[r²SCAN+rVV10] wurtzite AlN alloyed with B at 16.7% of the cation sites, (0001) epitaxial film, biaxial strain of +2%, alloy modelled by one Al40B8N48 SQS, spatially uniform P reversal passing through hexagonal BN-like layers (remark: not checked against measurements): barrier height for polarization switching = 290.8 meV per formula unit, reaction energy of polarization switching, E_final − E_initial, without dopant rearrangement = 0.3 meV per formula unit
[DFT-r2SCAN] amorphous phase of In-Ga-Zn-O with 2:3:1 cation stoichiometry, O atom (bonded to 3 In and 1 Zn; 2.85 Å from the defect) at an O vacancy holding one H (charge -1; as H on metal; the missing O was bonded to 1 In and 2 Ga; nearest metals Ga at 2.0 Å, In at 2.1 Å, Ga at 2.2 Å, Ga at 2.6 Å and Ga at 3.4 Å) (remark: such values missed their lab check; a learned potential made the glass; it may ionize in a larger cell; metals trap two of the electrons, and in HSE06 such forms are almost never as stable as charge +1): ¹⁷O quadrupolar coupling constant C_Q = -1.16 MHz, quadrupolar asymmetry parameter ηQ = 0.78
[ωB97M-V//r²SCAN+rVV10] fluorinated (0001)-oriented alpha-phase Al2O3, fluorine areal density 15.3×10¹⁴ cm⁻², reaction Al* + F* + CH3COOH(g) → Al(CH3COO)* + HF(g) at a top Al atom (originally bonded to 3 O and 3 F), 1.37 nm² surface cell (remark: not checked against measurements): ΔE of ligand uptake = 0.58 eV
[DFT-PBEsol] P42/nmc-phase HfO2 whose cation sites are 6.25% Gd and whose O sites are 1.56% vacant, the vacancies compensating the dopant, on a (001) polar-phase template at -1% epitaxial strain, in its own energetically favored orientation, one Hf30Gd2O63 quasirandom configuration (remark: not checked against measurements): shortest edge length of the pseudo-cubic unit cell = 4.986 Å, bpc (apc ≤ bpc ≤ cpc) = 5.096 Å, longest pseudocubic lattice parameter = 5.194 Å
[DFT-r2SCAN] oxygen vacancy (V_O) in amorphous indium gallium oxide with In:Ga = 1:5, electron chemical potential at the CBM, ½O2 as the reservoir (remark: a learned potential made the glass; not checked against measurements): inter-sample standard deviation of the defect formation energy at its most stable site, charge +2 = 0.16 eV, inter-sample standard deviation of the defect formation energy at its most stable site, charge 0 = 0.20 eV
[r²SCAN+rVV10] free-standing HfO2 slab (parent phase: tetragonal P42/nmc, orientation: (112), cation layers: 8), indexing cell: 3.6 × 3.6 × 5.2 Å, supercell: 1×2, surfaces: bare (remark: not checked against measurements; it may have no barrier to the lower form; only metastable): mean cation–O bond length for 2-coordinate O at the surface = 1.99 Å, mean Bader charge of 2-coordinate oxygen at the surface = -1.25 e, mean cation–O bond length for 3-coordinate O at the surface = 2.13 Å, mean Bader charge of 3-coordinate oxygen at the surface = -1.31 e
[rev-vdW-DF2 on r²SCAN+rVV10 geometries] hydrogenated amorphous silicon carbonitride (SiCN:H) with 39% H (modelled as Si36N22C28H54), one CO molecule (remark: not checked against measurements; the glass is a bond-switching model; for the intact gas, which may also react with the glass; in some cells the gas only turns or shifts at the saddle): median permeation barrier over 5 cells (highest point on the lowest-barrier path through the glass, relative to the free gas) = 0.44 eV, activation energy for diffusion, from the most stable site to the top of the easiest path through the glass (median of 5 cells) = 0.61 eV
[CCSD(T)//ωB97X-D3(BJ)] the gas-phase dissociative ionization e⁻ + AlH(AsH3) → Al(AsH3) + H⁺ + 2 e⁻ (remark: not checked against measurements; the neutral has a lower form): thermochemical threshold at 0 K = 16.63 eV
[harmonic transition-state theory on r²SCAN+rVV10//rev-vdW-DF2] dissociation of adsorbed SiF2CH3 into adsorbed CH3 and SiF2 on the Si-terminated Mo5Si3(110) surface (remark: the same calculation in rev-vdW-DF2 missed its lab check on barriers): log10 of the forward rate constant in s⁻¹ at 200 °C = 0.9, log10 of the forward rate constant in s⁻¹ at 300 °C = 2.9, log10 of the forward rate constant in s⁻¹ at 400 °C = 4.3, log10 of the reverse reaction rate per site in s⁻¹ at unit coverages and 300 °C = 3.1
[PBE0-D3(BJ)//ωB97X-D3(BJ)] the gas-phase dissociation Pt(CO)2(SMe2) → Pt(CO)(SMe2) + CO (remark: not checked against measurements): bond cleavage energy at 0 K = 1.05 eV
[r²SCAN ΔSCF] amorphous InGaZnO4, Zn atom (neighbours O at 2.00, 2.12, 2.14 and 2.15 Å; H at 1.72 Å; nearest metal In at 3.07 Å; 1.72 Å from the defect) at an O vacancy holding two H (charge +2; as one H on metal and a hydroxyl; the missing O was bonded to 2 Ga and 1 Zn; nearest metals Ga at 2.0 Å, Zn at 2.1 Å, Ga at 2.5 Å, Ga at 3.1 Å and In at 3.4 Å) (remark: not checked against measurements; a learned potential made the glass; without the cell's charged background, about 0.2 eV higher per unit of positive charge): Zn 2p XPS binding energy shift vs. the mean over Zn atoms in the defect-free film = 0.15 eV
[DFT (LDA)] 4-formula-unit SrTiO3 perovskite supercell with 1 Zr substituted for Ti, (001) epi layer, fully strained to SrRuO3, sp. gr. P1 (remark: not checked against measurements; functionals give different space groups; for one orientation of the dopants): strain energy with respect to the stress-free structure = 2.2 meV per formula unit, average in-plane stress (tensile positive) = -1.3 GPa, externally imposed biaxial lattice strain (tension taken as positive) = -1.12 %
[B3LYP-D4/C-PCM with no outer waters] [Si(C6H6O7)(OH)3]- in aqueous media, trigonal bipyramidal, singlet, ligand bound by 1 alcohol O and 1 carboxyl O, protonated at carboxyl O ×2; ligand, in any protonation state: citrate: highest normal-mode frequency (harmonic) = 3825 cm-1
[r²SCAN + defect scattering theory] Pd2Al3 (P-3m1), Pd on Al's site, the 1a Al site (remark: not checked against measurements): direction-averaged residual resistivity per atomic percent in the dilute limit = 12.7 μΩ cm per at.%, a-axis residual resistivity per atomic percent in the dilute limit = 10.9 μΩ cm per at.%, specific residual resistivity along the c axis (dilute limit) = 16.4 μΩ cm per at.%
[optB88-vdW//rev-vdW-DF2] the reaction IrF6* + Al* → IrF5* + AlF* on Ir(111) (remark: the same calculation in rev-vdW-DF2 missed its lab check; the barrier may be too low, as DFT didn't follow the whole path): activation energy relative to the separately adsorbed reactants = 0.05 eV
[r²SCAN with HSE06 band edges] cubic diamond (C), Au_C defect (remark: spin-orbit coupling matters here, and is left out; less sure for a partly filled d or f shell; an unsure finite-size correction; the host's gap may be too narrow): (+/2+) defect level above the top of the valence band = 0.80 eV, (+/2+) defect level below the bottom of the conduction band = 4.50 eV
[DD-r²SCAN] rhombohedral LaAlO3, Mg_Al defect, ground-state configuration in each charge state (remark: rough, as the host's stress is far from linear; the supercell may bias an open shell's anisotropy; not checked against measurements): dE_f/dε_∥ ((001) biaxial strain, tension positive, charge state +1, EF = E_VBM) = -269 meV/%, lowest slope of formation energy vs. tensile strain among defect orientations, uniaxial stress along [100], charge +1, Fermi level at the valence band maximum = -69 meV/%, upper limit over orientations of the formation energy vs. tensile strain slope, uniaxial stress along [100], charge +1, Fermi energy at the valence band edge = -52 meV/%
[DFT-HSE06] Y–Ge co-doped polar o-phase Hf0.5Zr0.5O2 (Pca2_1) with Y on 12.5% and Ge on 6.25% of cation sites, compensated by vacancies on 3.12% of O sites, zero external stress, random alloy modelled by one Hf13Zr13Y4Ge2O62 SQS: mean static k value at fixed strain = 24.3, static dielectric tensor component ε11 at fixed strain, with 1 along the long axis a = 19.9, constant-strain static dielectric constant, b-axis component = 24.3, clamped static relative permittivity along the polar axis c = 28.7
[rev-vdW-DF2] the reaction NH2* → NH* + H* on Ru(10-11) (remark: not checked against measurements): ΔrE for separately adsorbed species = -0.64 eV
[r²SCAN+rVV10] lanthanum and gallium co-doped monoclinic Hf0.5Zr0.5O2 (P21/c) on 6.25% and 6.25% of cation sites respectively, with 3.12% of O sites vacant for charge compensation, zero external stress, random alloy modelled by one Hf14Zr14La2Ga2O62 SQS: unit-cell angle β = 97.8 deg, volume/cation = 34.88 Å³
[rev-vdW-DF2//r²SCAN+rVV10] HBr adsorbed on bare β-Ga2O3(010), coverage 0.73 per nm², intact (remark: not checked against measurements; the surface is metastable, as it has a lower form; at best metastable, as a reacted form is lower in r2SCAN+rVV10): binding energy to the surface (negative if bound) = -0.62 eV
[r²SCAN+rVV10] Ga adatom on free-standing graphene with a divacancy, as adsorbed (remark: this method missed its lab check): perpendicular distance from the mid-plane of the sheet = 2.15 Å
[DFT-r2SCAN] Cu (#225), W_Cu-H_i pair, 108-site cell, d_pair = 3.23 Å, 3 host neighbors in common, CN(H–Cu) = 6: relaxation volume difference ΔΩ_rel (pair minus sum of isolated defects) = 0.2 Å³, max. displacement of a matrix atom = 0.06 Å, QTAIM atomic charge q(W) = 0.55 e, minimum W-Cu distance = 2.54 Å, offset Δr(W) from the lattice site = 0.05 Å, QTAIM atomic charge q(H) = -0.26 e
[binary-encounter-Bethe (BEB) theory on Hartree-Fock orbitals with an ωB97M-V threshold] gaseous GeMe(NH2)3, name: triamino(methyl)germane (remark: not checked against measurements): total electron ionization cross section at 70 eV = 13.6 Å², total electron ionization cross section at 100 eV = 13.3 Å², total electron ionization cross section at 200 eV = 10.6 Å², total electron ionization cross section at 500 eV = 6.25 Å², total electron ionization cross section at 1000 eV = 3.79 Å²